With DFT (PBEsol), we obtain for a single adatom of Sn at a step of type A (square microfacet) on Rh(111) a distance to the nearest Rh atom (at the step's foot) of 2.69 Å, a Bader charge (at the step's foot) of 0.54 e and a magnitude of its Hirshfeld spin moment (at the step's foot) of 0.00 μB.